DFT results

Calculations on the initial uptake of MoCl5 after the inhibitor trimethoxy(propyl)silane (100 Pa; a full layer wherever it stays) on bare C54-TiSi$_{2}$(001) vs. a-SiO$_{2}$ (4.1 OH/nm²) (partial pressure of the precursor: 10 Pa) with transition-state theory on r2SCAN+rVV10 (no better than guessing on published processes) (remark: this method missed its lab check on sticking probabilities; first steps on ideal surfaces, not a film's selectivity; one patch of a glass that a learned potential made; the slab has a lower form; this approach missed its lab check on selectivity; uptake on SiO2 may be too low; uptake on TiSi2(001) is rough) yield a log10 of the uptake rate on TiSi2(001) over that on SiO2 (250 °C) of 1.0, a log10 of the uptake rate on TiSi2(001) over that on SiO2 (400 °C) of 1.8 and a log10 of the uptake rate on TiSi2(001) over that on SiO2 (550 °C) of 2.2.